## AlGa7As8 [F-43m], Se substitutional on As, ordered alloy, 16e, first shell 1 Al and 3 Ga at 2.45 Å on average, optimal growth conditions for the defect, Δμ_Se = -1.45 eV, Δμ_As = -0.9 eV (elemental reference)
r2SCAN with HSE06 band edges + a hydrogenic model with r2SCAN's band mass results
remark: not checked against measurements
formation energy with Fermi level at valence band top (charge 0): 1.13 eV

## ZrPbO3 [Pbam], Fe substitutional on Zr, growth conditions chosen to minimise the dopant's formation energy, chemical potentials of -2.59 eV (Fe) and -9.04 eV (Zr) referenced to the elements
r2SCAN with HSE06 band edges results
remark: not checked against measurements
formation energy with Fermi level at valence band top (charge -4): 12.10 eV
formation energy with Fermi level in mid gap: 0.03 eV

## Al7GaN8 [Cm], Re substitutional on Al, chemically ordered alloy, 4b position with a first shell of 4 N at a mean radius of 1.89 Å, growth most favourable to this defect, μ − μ_element = 0 eV for Re and -2.23 eV for Al
r2SCAN with HSE06 band edges results
remark: not checked against measurements
formation energy with Fermi level at valence band top (charge +2): -0.67 eV
formation energy with Fermi level at valence band top (charge +1): 1.75 eV
formation energy with Fermi level at valence band top (charge 0): 5.01 eV
formation energy with Fermi level at valence band top (charge -1): 9.45 eV
formation energy with Fermi level at valence band top (charge -2): 14.35 eV
formation energy with Fermi level in mid gap: 4.37 eV

## wurtzite BeO [P63mc], Bi on Be's site, in the growth that favours it most, with chemical potentials relative to the elements of 0 eV for Bi and -3.81 eV for Be
r2SCAN with HSE06 band edges results
remark: not converged with the cell's size; an unsure finite-size correction; not checked against measurements
formation energy with Fermi level at valence band top (charge +3): -0.23 eV
formation energy with Fermi level at valence band top (charge +2): 0.81 eV
formation energy with Fermi level at valence band top (charge -3): 32.04 eV
formation energy with Fermi level at valence band top (charge -4): 41.29 eV